Simulation summary

compound & space group & case & method & mean radial shift ⟨Δr⟩ of the defect's first neighbours (negative if inward) [Å] & maximum displacement of a host atom from its unrelaxed position [Å] \\
\hline
AlGaN2 & P3m1 & neutral Al-on-Ga antisite (site 2 of 2), 32-atom cell & PBEsol & -0.042 & 0.052 \\
MnP-type GeRh & - & neutral Ge vacancy (V_{Ge}), 32-atom cell & r²SCAN & 0.011 & 0.100 \\
HfSi4Ti & Amm2, No. 38 & neutral Ti-on-Hf antisite defect (Ti_{Hf}), 30-atom cell & PBEsol & -0.043 & 0.064 \\
Pt2CuAl & P4/mmm & neutral Cu vacancy, 32-atom cell & PBEsol & -0.031 & 0.056 \\
marcasite-type RuSb2 & Pnnm, No. 58 & neutral Ru-on-Sb antisite defect (Ru_{Sb}), under +0.8% of biaxial strain in the (001) plane, 24-atom cell & PBE & -0.164 & 0.284 \\
Ba2O6SnZr & P4/mmm, No. 123 & neutral O vacancy (V_{O}) (next to 2 Zr), 30-atom cell & PBEsol & -0.001 & 0.062 \\
S3Se5Sn2Zr2 & P1, No. 1 & neutral Zr vacancy (V_{Zr}) (next to 2 S and 4 Se), 24-atom cell & PBE+D3(BJ) & -0.164 & 1.263 \\
HV2 & I41/amd, No. 141 & neutral H vacancy (Vac_{H}), 24-atom cell & r²SCAN & -0.092 & 0.092 \\
TaMoN2 & Pmm2 & neutral Mo vacancy, 32-atom cell & PBE & 0.066 & 0.085 \\
Cd2SeTe & P-4m2, No. 115 & neutral Se vacancy (V_{Se}), 32-atom cell & PBEsol & -0.282 & 0.784 \\
AsIn3Sb2 & P21, No. 4 & neutral Sb-on-As antisite defect (Sb_{As}), 24-atom cell & PBE & 0.126 & 0.133 \\
CdZn2O3 & P3m1 & neutral O vacancy (site 4 of 6), 36-atom cell & PBE & -0.132 & 0.479 \\
Mo4SSe7 & Cm, No. 8 & neutral Mo vacancy (V_{Mo}) (site 3 of 4), 24-atom cell & PBE+D3(BJ) & -0.017 & 0.510 \\
BrINi & R3m, No. 160 & neutral I-on-Br antisite defect (I_{Br}), 24-atom cell & rev-vdW-DF2 & 0.041 & 0.063 \\
H4ScTi & R-3m, No. 166 & neutral Sc-on-Ti antisite defect (Sc_{Ti}), 24-atom cell & PBEsol & 0.079 & 0.080 \\
CoC2N2S2 & C2/m & neutral C-on-S antisite, 28-atom cell & rVV10 & -0.152 & 0.396 \\